| crystal | space group | case | theory | remark | result |
|---|---|---|---|---|---|
| amorphous gallium zinc oxide with an atomic Ga:Zn ratio of 1:5 | - | Ga atom (neighbours O at 1.84, 1.94, 1.95, 1.99 and 2.11 Å; nearest metal Zn at 2.90 Å), defect-free, quenched sample 3 | LAK ΔSCF on r²SCAN geometries | not checked against measurements; a learned potential made the glass | core-level Ga 2p binding-energy shift (relative to its element's mean in the defect-free film) 0.14 eV |
| amorphous gallium zinc oxide with an atomic Ga:Zn ratio of 1:1 | - | Ga atom (with a share of the trapped electrons; neighbours O at 1.85, 1.96 and 2.06 Å; nearest metal Ga at 2.49 Å; 1.22 Å from the defect) at an O vacancy (charge 0; the missing O was bonded to 2 Ga and 2 Zn; nearest metals Ga at 1.2 Å, Ga at 1.6 Å, Zn at 2.4 Å, Zn at 2.4 Å and Zn at 3.4 Å) | HSE06 ΔSCF on r²SCAN geometries | not checked against measurements; a learned potential made the glass | core-level Ga 2p binding-energy shift (relative to its element's mean in the defect-free film) -0.05 eV |
| amorphous Ga-Zn oxide (Ga:Zn = 5:1) | - | Ga atom (neighbours O at 1.85, 1.86 and 1.88 Å; H at 1.55 Å; nearest metal Ga at 2.75 Å; 1.55 Å from the defect) at interstitial H (charge -1; as H on metal; nearest metals Ga at 1.5 Å, Ga at 2.5 Å, Ga at 2.8 Å, Ga at 2.9 Å and Ga at 2.9 Å) | r²SCAN ΔSCF | not checked against measurements; a learned potential made the glass; usually not the lowest form at this charge; includes a lasting rearrangement of the glass; without the cell's charged background, about 0.2 eV higher per unit of positive charge | core-level Ga 2p binding-energy shift (relative to its element's mean in the defect-free film) -0.31 eV |
| a-Ga2O3 | - | Ga atom (with a share of the trapped electrons; neighbours O at 1.90, 1.94 and 2.01 Å; H at 2.07 Å; nearest metal Ga at 2.49 Å; 1.44 Å from the defect) at an O vacancy holding one H (charge -1; as H on metal; the missing O was bonded to 3 Ga; nearest metals Ga at 1.4 Å, Ga at 1.7 Å, Ga at 2.1 Å, Ga at 3.1 Å and Ga at 3.5 Å) | LAK ΔSCF on r²SCAN geometries | not checked against measurements; a learned potential made the glass; metals trap two of the electrons; without the cell's charged background, about 0.2 eV higher per unit of positive charge | core-level Ga 2p binding-energy shift (relative to its element's mean in the defect-free film) -0.86 eV |
| GaN | - | Rh interstitial, charge -1, atom: Ga with 2 N at 1.87 to 1.91 Å and 1 Rh at 2.16 Å, 2.2 Å from the defect | r²SCAN ΔSCF | such values missed their lab check, which had only other elements | core-level Ga 2p binding-energy shift (relative to the perfect crystal) -0.53 eV; initial-state part of the Ga 2p shift (relative to the perfect crystal) -0.12 eV; final-state (screening) part of the Ga 2p shift (relative to the perfect crystal) -0.41 eV |
| amorphous gallium zinc oxide with an atomic Ga:Zn ratio of 1:2 | - | Ga atom (neighbours O at 1.85, 1.87 and 1.88 Å; H at 1.65 Å; nearest metal Zn at 2.97 Å; 1.65 Å from the defect) at an O vacancy holding two H (charge +2; as one H on metal and a hydroxyl; the missing O was bonded to 1 Ga and 3 Zn; nearest metals Ga at 1.7 Å, Zn at 2.1 Å, Zn at 2.3 Å, Zn at 2.9 Å and Ga at 3.4 Å) | LAK ΔSCF on r²SCAN geometries | not checked against measurements; a learned potential made the glass; without the cell's charged background, about 0.2 eV higher per unit of positive charge | core-level Ga 2p binding-energy shift (relative to its element's mean in the defect-free film) 0.64 eV |
| amorphous In3GaZn2O8 with an amorphous HfO2 overlayer | - | Ga atom (bonded to 4 O at 1.80 to 1.93 Å; 3.7 Å from the defect's centre; 0.9 Å into the amorphous HfO2 from the interface) at N on O's site with added H (charge +6; 1.2 Å into the amorphous In3GaZn2O8 from the interface) in a stack | r²SCAN ΔSCF on HSE06 geometries | atoms' shifts narrowly missed their lab check; one small model of the interface; includes a wider rearrangement of the stack; atoms move off their sites | core-level Ga 2p binding-energy shift (relative to the same atom without the defect) 1.07 eV |
| ordered Hf0.5Zr0.5O2 | Pc, no. 7 | complex formed by a Ga substitutional on Hf and a C substitutional on O, polar orthorhombic phase, Hf and Zr in alternate (001) planes, charge +3, on the O site with 2 Zr at 2.04 to 2.16 Å and 1 Hf at 2.13 Å, atom: Ga with 4 O at 1.83 to 2.16 Å and 1 C at 1.94 Å, part of the defect | r²SCAN ΔSCF | such values missed their lab check, which had only other elements | core-level Ga 2p binding-energy shift (relative to Ga on Hf's site at charge -1) 0.03 eV; initial-state part of the Ga 2p shift (relative to Ga on Hf's site at charge -1) 0.23 eV; final-state (screening) part of the Ga 2p shift (relative to Ga on Hf's site at charge -1) -0.20 eV |
| amorphous indium gallium oxide with an atomic In:Ga ratio of 1:2 | - | Ga atom (neighbours O at 1.81, 1.95 and 1.96 Å; H at 1.51 Å; nearest metal Ga at 2.79 Å; 1.51 Å from the defect) at an O vacancy with one H 3.4 Å away (charge +1; as H on metal; the missing O was bonded to 1 In and 3 Ga; the metals nearest to the vacant site are Ga at 1.8 Å, Ga at 2.0 Å, Ga at 2.2 Å, In at 2.7 Å and Ga at 3.3 Å) | HSE06 ΔSCF on r²SCAN geometries | not checked against measurements; a learned potential made the glass; without the cell's charged background, about 0.2 eV higher per unit of positive charge | core-level Ga 2p binding-energy shift (relative to its element's mean in the defect-free film) -0.49 eV |
| a-InGaZnO (In:Ga:Zn = 1:1:4) | - | Ga atom (neighbours O at 1.89, 1.90, 1.94, 1.98 and 2.08 Å; nearest metal Zn at 3.20 Å; 2.57 Å from the defect) at interstitial H (charge +1; as a hydroxyl; nearest metals Zn at 2.3 Å, Ga at 2.4 Å, Zn at 2.5 Å, Ga at 2.6 Å and Zn at 3.1 Å) | LAK ΔSCF on r²SCAN geometries | not checked against measurements; a learned potential made the glass; includes a lasting rearrangement of the glass; without the cell's charged background, about 0.2 eV higher per unit of positive charge | core-level Ga 2p binding-energy shift (relative to its element's mean in the defect-free film) 0.56 eV |
| a-InGaZnO (In:Ga:Zn = 1:2:1) | - | Ga atom (neighbours O at 1.85, 1.86 and 1.87 Å; H at 1.56 Å; nearest metal In at 3.12 Å; 1.56 Å from the defect) at interstitial H (charge -1; as H on metal; nearest metals Ga at 1.6 Å, Zn at 2.6 Å, Ga at 2.8 Å, Zn at 2.9 Å and In at 3.0 Å) | r²SCAN ΔSCF | not checked against measurements; a learned potential made the glass; usually not the lowest form at this charge; includes a lasting rearrangement of the glass; without the cell's charged background, about 0.2 eV higher per unit of positive charge | core-level Ga 2p binding-energy shift (relative to its element's mean in the defect-free film) -0.59 eV |
| Al2O3 on GaN(0001) | - | Ga atom (bonded to 1 H at 1.65 Å and 3 N at 1.93 to 1.95 Å; bonded to the added H; 0.9 Å into the GaN from the interface at the Ga face (0001) of GaN) at an O vacancy with added H (charge +1; 0.7 Å into the amorphous Al2O3 from the interface at the Ga face (0001) of GaN) in a stack | HSE06 ΔSCF | atoms' shifts narrowly missed their lab check; one small model of the interface; the glass has partly ordered | core-level Ga 2p binding-energy shift (relative to the same atom without the defect) 0.41 eV |
| InGaZnO4 (amorphous, low density, 5.53 g/cm³) | - | Ga atom (neighbours O at 1.85, 1.87, 1.91, 1.97 and 2.10 Å; nearest metal Zn at 2.71 Å; 2.73 Å from the defect) at interstitial H (charge +1; as a hydroxyl; nearest metals Zn at 2.4 Å, Ga at 2.7 Å, Zn at 2.8 Å, Ga at 2.8 Å and Zn at 2.9 Å) | r²SCAN ΔSCF | not checked against measurements; a learned potential made the glass; without the cell's charged background, about 0.2 eV higher per unit of positive charge | core-level Ga 2p binding-energy shift (relative to its element's mean in the defect-free film) 0.12 eV |
| amorphous InGaZnO4 with an amorphous SiO2 overlayer | - | Ga atom (bonded to 4 O at 1.80 to 1.88 Å; bonded to the added O; 2.9 Å into the amorphous InGaZnO4 from the interface) at interstitial O (charge 0; 1.7 Å into the amorphous InGaZnO4 from the interface) in a stack | r²SCAN ΔSCF on HSE06 geometries | atoms' shifts narrowly missed their lab check; one small model of the interface | core-level Ga 2p binding-energy shift (relative to the mean line inside the amorphous InGaZnO4 without the defect) -0.09 eV |
| a-InGaZnO (In:Ga:Zn = 10:1:1) | - | Ga atom (neighbours O at 1.85, 1.86, 2.06 and 2.11 Å; H at 1.62 Å; nearest metal In at 3.07 Å; 1.62 Å from the defect) at an O vacancy holding two H (charge 0; as two H on metals; the missing O was bonded to 3 In and 1 Ga; nearest metals Ga at 1.8 Å, In at 2.3 Å, In at 2.4 Å, In at 2.5 Å and In at 3.6 Å) | HSE06 ΔSCF on r²SCAN geometries | not checked against measurements; a learned potential made the glass; includes a lasting rearrangement of the glass | core-level Ga 2p binding-energy shift (relative to its element's mean in the defect-free film) -0.03 eV |
| a-InGaZnO (In:Ga:Zn = 3:1:1) | - | Ga atom (with a share of the trapped electrons; neighbours O at 1.92, 1.94 and 2.04 Å; nearest metal In at 2.76 Å; 1.43 Å from the defect) at an O vacancy with one H 2.8 Å away (charge -1; as H on metal; the missing O was bonded to 3 In and 1 Ga; the metals nearest to the vacant site are Ga at 1.4 Å, In at 2.0 Å, In at 2.5 Å, In at 3.6 Å and Ga at 3.9 Å) | LAK ΔSCF on r²SCAN geometries | not checked against measurements; a learned potential made the glass; metals trap two of the electrons, and in HSE06 such forms are almost never as stable as charge +1; without the cell's charged background, about 0.2 eV higher per unit of positive charge | core-level Ga 2p binding-energy shift (relative to its element's mean in the defect-free film) -0.02 eV |
| amorphous gallium zinc oxide with an atomic Ga:Zn ratio of 2:1 | - | Ga atom (neighbours O at 1.78, 1.80 and 1.80 Å; nearest metal Zn at 2.99 Å; 2.55 Å from the defect) at an O vacancy (charge +2; the missing O was bonded to 3 Ga and 1 Zn; nearest metals Ga at 2.4 Å, Ga at 2.4 Å, Ga at 2.5 Å, Zn at 2.7 Å and Zn at 3.0 Å) | r²SCAN ΔSCF | not checked against measurements; a learned potential made the glass; includes a lasting rearrangement of the glass; without the cell's charged background, about 0.2 eV higher per unit of positive charge | core-level Ga 2p binding-energy shift (relative to its element's mean in the defect-free film) 1.08 eV |
| SiO2 on the polar faces of Al0.25Ga0.75N | - | Ga atom (bonded to 3 N at 1.92 to 2.01 Å and 1 O at 2.06 Å; 1.6 Å from the defect's centre; 0.7 Å into the Al0.25Ga0.75N from the interface at the metal face (0001) of Al0.25Ga0.75N) at a Ga dangling bond (backed by three N) with added F (charge 0; at the interface at the metal face (0001) of Al0.25Ga0.75N) in a stack | PBEsol ΔSCF on HSE06 geometries | atoms' shifts narrowly missed their lab check; one small model of the interface; the passivant doesn't stay bonded at the defect; the defect has rebonded away from its first site | core-level Ga 2p binding-energy shift (relative to the same atom without the defect) 0.92 eV; initial-state part of the Ga 2p shift (relative to the same atom without the defect) 0.77 eV; final-state (screening) part of the Ga 2p shift (relative to the same atom without the defect) 0.15 eV |
| a-Al2O3/β-Ga2O3(-201) | - | Ga atom (bonded to 5 O at 1.84 to 2.07 Å; 2.3 Å from the defect's centre; 6.9 Å into the β-Ga2O3 from the other interface) at an O vacancy (charge +2; 6.0 Å into the β-Ga2O3 from the interface) in a stack | HSE06 ΔSCF | atoms' shifts narrowly missed their lab check; one small model of the interface; the glass has partly ordered | core-level Ga 2p binding-energy shift (relative to the same atom without the defect) 0.91 eV |
| a-InGaZnO (In:Ga:Zn = 2:3:1) | - | Ga atom (neighbours O at 1.81, 1.83 and 1.88 Å; H at 1.56 Å; nearest metal Ga at 2.78 Å; 1.56 Å from the defect) at interstitial H (charge -1; as H on metal; nearest metals Ga at 1.6 Å, Ga at 2.3 Å, Ga at 2.5 Å, Ga at 2.7 Å and Ga at 3.0 Å) | LAK ΔSCF on r²SCAN geometries | not checked against measurements; a learned potential made the glass; usually not the lowest form at this charge; without the cell's charged background, about 0.2 eV higher per unit of positive charge | core-level Ga 2p binding-energy shift (relative to its element's mean in the defect-free film) -0.48 eV |
| Al2O3/Al0.25Ga0.75N(0001) | - | Ga atom (bonded to 1 H at 1.66 Å, 3 N at 1.97 to 2.04 Å and 1 O at 2.01 Å; bonded to the added H; 0.8 Å into the Al0.25Ga0.75N from the interface at the Ga face (0001) of Al0.25Ga0.75N) at interstitial H (charge -1; 0.3 Å into the amorphous Al2O3 from the interface at the Ga face (0001) of Al0.25Ga0.75N) in a stack | r²SCAN ΔSCF on HSE06 geometries | atoms' shifts narrowly missed their lab check; one small model of the interface; the glass has partly ordered | core-level Ga 2p binding-energy shift (relative to the mean line inside the Al0.25Ga0.75N without the defect) -0.39 eV |
| amorphous In3GaZn2O8 with an amorphous Al2O3 overlayer | - | Ga atom (bonded to 5 O at 1.85 to 2.14 Å; 3.0 Å from the defect's centre; 6.2 Å into the amorphous In3GaZn2O8 from the interface) at an O vacancy (charge +2; 6.8 Å into the amorphous In3GaZn2O8 from the interface) in a stack | PBEsol ΔSCF on HSE06 geometries | atoms' shifts narrowly missed their lab check; one small model of the interface; includes a wider rearrangement of the stack; an unsure alignment | core-level Ga 2p binding-energy shift (relative to the mean line inside the amorphous In3GaZn2O8 without the defect) 0.13 eV; initial-state part of the Ga 2p shift (relative to the mean line inside the amorphous In3GaZn2O8 without the defect) 0.16 eV; final-state (screening) part of the Ga 2p shift (relative to the mean line inside the amorphous In3GaZn2O8 without the defect) -0.03 eV |
| amorphous indium gallium oxide with an atomic In:Ga ratio of 2:1 | - | Ga atom (with a share of the trapped electrons; neighbours O at 1.83, 1.88 and 1.90 Å; nearest metal In at 2.95 Å; 2.68 Å from the defect) at an O vacancy holding one H (charge -1; as H on metal; the missing O was bonded to 4 In; nearest metals In at 2.1 Å, In at 2.2 Å, In at 2.3 Å, In at 2.4 Å and Ga at 2.7 Å) | HSE06 ΔSCF on r²SCAN geometries | not checked against measurements; a learned potential made the glass; it may ionize in a larger cell; metals trap two of the electrons, and in HSE06 such forms are almost never as stable as charge +1; without the cell's charged background, about 0.2 eV higher per unit of positive charge | core-level Ga 2p binding-energy shift (relative to its element's mean in the defect-free film) -0.98 eV |
| amorphous In-Ga oxide (In:Ga = 1:1) | - | Ga atom (neighbours O at 1.83, 1.85 and 1.86 Å; H at 1.64 Å; nearest metal In at 3.17 Å; 1.64 Å from the defect) at an O vacancy holding one H (charge -1; as H on metal; the missing O was bonded to 1 In and 2 Ga; nearest metals Ga at 1.7 Å, In at 2.0 Å, Ga at 3.0 Å, Ga at 3.5 Å and Ga at 3.5 Å) | LAK ΔSCF on r²SCAN geometries | not checked against measurements; a learned potential made the glass; it may ionize in a larger cell; metals trap two of the electrons, and in HSE06 such forms are almost never as stable as charge +1; includes a lasting rearrangement of the glass; without the cell's charged background, about 0.2 eV higher per unit of positive charge | core-level Ga 2p binding-energy shift (relative to its element's mean in the defect-free film) 0.64 eV |